Computed values

interstitial O in amorphous Ga2O3, mean over sites / HSE06 (relaxed in HSE06) (remark: a learned potential made the glass; not checked against measurements; it may sooner change its charge at most sites; a lower hop is often missed) / lowest single-hop barrier (charge 0, the O-O bond passes to another pair of O) 1.48 eV
*N2H4 → *NH2NH + *H on Mo(321) predosed with bromine to 6.3 atoms nm⁻², slab cell with a surface area of 1.11 nm² / harmonic transition-state theory on RPBE//rev-vdW-DF2 (remark: the barrier may be too high, as the path starts above the reactants' lowest state; any barrier to entering the layer is left out) / log10 of the reactive uptake coefficient at 300 °C, excluding site blocking by the layer -6.2
Sn atom inserted into amorphous Zr2Al2O7, mean of per-cell minimum-energy sites / PBEsol on r²SCAN geometries (remark: not checked against measurements; a learned potential made the glass) / transition level ε(4+/2+) measured from the VBM 1.55 eV
6-layer stack of BN in Ab Ca Ab Bc Ca Ab stacking, site letters run upward through the stack, cations lowercase and anions uppercase / HSE06 on r²SCAN+rVV10 geometries (remark: not checked against measurements) / computed band gap Eg 5.33 eV
Cl_O-doped cubic SrTiO3 (Pm-3m) at 1.23% O-site occupancy (6.2×10^20 cm^-3), neutral dopants arranged periodically, fixed undoped r2SCAN cell, without spin-orbit interaction / DFT (r2SCAN) (remark: the same calculation in HSE06 missed its lab check; forms that distort the whole host were lower) / computed bandgap shift upon doping, measured between the host-like band edges 0.062 eV
clean silicon (111) surface with its 2×2 adatom–rest-atom reconstruction, C atom (bonded to H and 2 C; one of 2 alike) of intact adsorbed pyridine, θ = 0.65 nm⁻² / PBEsol ΔSCF on r²SCAN+rVV10 geometries (remark: the real surface's full reconstruction is left out) / C 1s core ionization energy (relative to the vacuum level of the surface with no adsorbate, calibrated using one experimental peak) 288.94 eV
first reaction intermediate for OH⁻(aq) cleaving the Si-Si bond of SiF3-SiH2OH (a silicon cluster model), 3 further explicit waters, etchant at 1 mol/L, associative path; at this point: adduct / B3LYP-D4/C-PCM / length of the Si–Si bond to the leaving group 2.345 angstrom / interatomic distance between Si and O in the new bond 1.685 angstrom / entering group–reaction centre–leaving group bond angle 122 °
Ge vacancy near the Si(001)/pseudomorphic Ge interface, 0.7 Å into the Ge from interface 1, at a site bonded to 2 Ge + 2 Si / hybrid DFT (HSE06) (remark: one site in one model; this method missed its lab check) / charge transition level above the Ge VBM for 0 → -1, at the fixed geometry of the initial charge state 0.13 eV / ionic relaxation energy in charge state -1 after a vertical transition from charge state 0 0.12 eV / charge transition level above the Ge VBM for -1 → 0, at the fixed geometry of the initial charge state -0.11 eV / ionic relaxation energy in charge state 0 after a vertical transition from charge state -1 0.12 eV / ΔQ (0/-1) 3.1 amu^½ Å
Si–O bond-breaking reaction of the OH⁻ anion with the silylated oxide or low-κ film model cluster Si(CH2Cl)(CH3)2-OSiH3 in water, 3 additional explicit water molecules, 1 M etchant, associative mechanism / PBE0-D3(BJ)/SMD//B3LYP-D4 (remark: this method missed its lab check; the change with temperature is unreliable) / log10(k_Eyring/s⁻¹) per bond at 80 °C with 1 mol/L etchant 0.7
C-type O3Y2, Si_Y–Si_Y pair, charge +1, spin 1/2, on the Y site with 6 O at a mean 2.28 Å and the Y site with 6 O at a mean 2.28 Å, about C1 symmetry, nucleus: O with 1 Si at 1.66 Å and 3 Y at 2.56 to 2.81 Å, 2.56 Å from the atom with the most spin / DD-PBE0 on HSE06 geometries (remark: this charge is never the stable one) / a_iso(¹⁷O) -31.9 MHz / ¹⁷O dipolar hyperfine coupling T (A∥ = a_iso + 2T) -1.48 MHz / nuclear quadrupole coupling constant of ¹⁷O -3.96 MHz / local spin population from Voronoi analysis 0.048 electrons
hydroxylated m-HfO2(-111) with 2.3 terminal and 2.3 bridging OH groups per nm², reaction O-H* + WCl5 → O-WCl4* + HCl (first ligand exchange), in-plane supercell area 1.31 nm² / HSE06-D3(BJ)//r²SCAN+rVV10 (remark: r2SCAN+rVV10 missed its lab check on barriers; a higher saddle may lie on the way; other bonds change too) / surface reaction barrier from the adsorbed reactant, E_act 1.62 eV
Cl_i in low-density a-InGaZnO4 (ρ = 5.24 g/cm³), for EF at the CB minimum and ½Cl2 as the reservoir, at the position where Cl settles at charge -1 as chloride, with bond distances of 2.52 Å to Zn and of 2.70 and 2.87 Å to In / DFT (r2SCAN) (remark: a learned potential made the glass; not checked against measurements; one site in one model; includes a lasting rearrangement of the glass) / E_form, charge state -1 -1.55 eV
ring-closed CH(SiCl2)CHCHCHCH adsorbed on the silicon-terminated (110) face of Mo5Si3 / rev-vdW-DF2 / net atoms-in-molecules (AIM) charge of the adsorbate -1.43 e / work function change upon adsorption at one adsorbate per 1.01 nm² -0.26 eV / wavenumber of the stiffest harmonic adsorbate mode 3106 cm-1
transition state 2 of the aqueous SiF3-NHSiH3 + HF reaction (Si-N cleavage, silicon nitride cluster model), 4 further explicit waters, etchant at 1 mol/L, associative path; at this point: H transfer / ωB97M-V/SMD//B3LYP-D4 / Si-N Wiberg bond order (bond to the leaving group) 0.62 / net atomic charge of the silicon centre from intrinsic atomic orbitals 2.03 e / IAO atomic charge on the departing N atom -1.07 e
AlH3–N(CH3)3 bond cleavage in adsorbed AlH3(N(CH3)3) on Ru(0001) precovered by 13.8 Al/nm², giving AlH3* + N(CH3)3*, slab cell with a surface area of 1.02 nm² / RPBE//rev-vdW-DF2 (remark: the surface itself rearranges; no saddle, as the path falls straight to the products) / barrier along the proposed path, relative to the gas-phase reactant 0.11 eV
wurtzite AlN co-doped with In (4.17% of cation sites) and Y (4.17% of cation sites), σ = 0, Al44In2Y2N48 SQS (one configuration), lowest path found for P reversal of 48 f.u., no constraint on the path / r²SCAN+rVV10 (remark: not checked against measurements) / switching barrier Eb 81.9 meV per formula unit